Computed values

Ba₃O₆Po in No. 14 was studied in r²SCAN, where its effective hole mass parallel to b equals 4.0 m_e, its hole effective mass at 10 degrees from the direction perpendicular to the ab plane equals 5.8 m_e and its mh at 10° to [100] equals 8.1 m_e.
Cl₂Ni₇O₁₈Te₆ in No. 148 was studied in r²SCAN+U, where its hole eff. mass (ab plane) equals 4.8 m_e and its c-axis hole mass mh,c equals 3.9 m_e.
Within r²SCAN+rVV10, Bi₂Se₄Sr in No. 166 is found to have a hole eff. mass (ab plane) of 0.52 m_e and a c-axis hole mass mh,c of 3.2 m_e.
Within r²SCAN+rVV10, C14H15BrO4S in P-1 is found to have a mh at 7° to [100] of 2.8 m_e, a hole effective mass at 17° from [11̄0] of 19 m_e and a hole effective mass at 3 degrees from the direction perpendicular to the ab plane of 43 m_e.
Within r²SCAN, CdPbRb₂ in No. 63 is found to have a hole effective mass along the a axis of 0.60 m_e, a c-axis hole mass mh,c of 1.3 m_e and an effective hole mass parallel to b of 3.1 m_e.
potassium trifluoromethoxide in No. 14 was studied in r²SCAN, where its hole effective mass at 2 degrees from the direction perpendicular to the bc plane equals 28 m_e.
Within r²SCAN+rVV10, C₃₀H₂₂N₂ in No. 2 is found to have a mh at 6° to [100] of 0.96 m_e and a mh* (2° from b) of 9.2 m_e.
Within r²SCAN+rVV10, BaGeSe₃ in No. 12 is found to have a hole effective mass at 11° from [101̄] of 0.37 m_e, an effective hole mass parallel to b of 1.6 m_e and a hole effective mass at 30° from [101] of 5.3 m_e.